DFT results

- Mn₃TeO₆ (trimanganese tellurate) [R-3, rhombohedral]: r2SCAN+U electron mass (in the ab plane) 0.39 m_e, electron mass (along c) 0.41 m_e
- Cs3InSe3 [C2/m]: r2SCAN+rVV10 electron mass (at 16° from [101]) 0.27 m_e, electron mass (along b) 0.30 m_e, electron mass (at 9° from [10−1]) 0.44 m_e
- C34H24N6O10Zn2 [P-1]: r2SCAN+rVV10 electron mass (at 18° from b) 7.4 m_e, electron mass (at 25° from [10−1]) 9.2 m_e, electron mass (at 10° from [1−11]) 20 m_e
- Cl₅Cs₂NbO [I4mm, tetragonal]: r2SCAN+rVV10 electron mass (in the ab plane) 1.4 m_e, electron mass (along c) 19 m_e
- HfMnO₆Ti [P4₂nm, tetragonal]: r2SCAN+U electron mass (in the ab plane) 1.8 m_e, electron mass (along c) 1.4 m_e
- O₆TaV₂ [Amm2, orthorhombic]: r2SCAN+U electron mass (along c) 2.9 m_e, electron mass (along b) 9.4 m_e, electron mass (along a) 10 m_e
- IOTb [P4/nmm, tetragonal]: r2SCAN+rVV10 electron mass (in the ab plane) 2.1 m_e, electron mass (along c) 1.1 m_e
- Cu2ZrTeSeS [C2/m]: r2SCAN meta-GGA electron mass (along b) 0.44 m_e, electron mass (at 12° from the normal to the bc plane) 1.2 m_e, electron mass (at 12° from c) 3.8 m_e
- BaLaBi2Se6 [P21/c]: r2SCAN+rVV10 electron mass (at 17° from the normal to the bc plane) 0.14 m_e, electron mass (at 17° from c) 0.67 m_e, electron mass (along b) 30 m_e
- Er₂Na₃SmTe₆ [C2/m, monoclinic]: r2SCAN+rVV10 electron mass (along a) 0.39 m_e, electron mass (along b) 0.40 m_e, electron mass (normal to the ab plane) 0.62 m_e
- F₆KRh [R-3, rhombohedral]: r2SCAN meta-GGA electron mass (in the ab plane) 35 m_e
- AuLaSTe [Pbcm, orthorhombic]: r2SCAN+rVV10 electron mass (along b) 0.38 m_e, electron mass (along c) 0.47 m_e, electron mass (along a) 2.5 m_e
- CeO₆Rb₃Y₂ [C2/m, monoclinic]: r2SCAN+U electron mass (at 9° from [101]) 0.63 m_e, electron mass (along b) 0.64 m_e, electron mass (at 2° from [10−1]) 0.67 m_e
- K3Y2PuS6 [C2/m]: r2SCAN+rVV10 electron mass (along b) 6.1 m_e, electron mass (at 12° from a) 31 m_e
- OSb₂Te₂ [C2/m, monoclinic]: r2SCAN+rVV10 electron mass (at 2° from a) 0.11 m_e, electron mass (along b) 0.89 m_e, electron mass (at 2° from the normal to the ab plane) 2.4 m_e
- Cl₆MnTe [C2/m, monoclinic]: r2SCAN+U+rVV10 electron mass (at 3° from [10−1]) 0.38 m_e, electron mass (at 5° from [101]) 5.7 m_e, electron mass (along b) 15 m_e